First-principles data

We ran DFT-r2SCAN on tetragonal HfAu4Zn5 (#123) and found that its mean Bader charge (Hf) is 1.05 e, its mean Bader charge (Au) is -0.66 e and its mean Bader charge (Zn) is 0.32 e.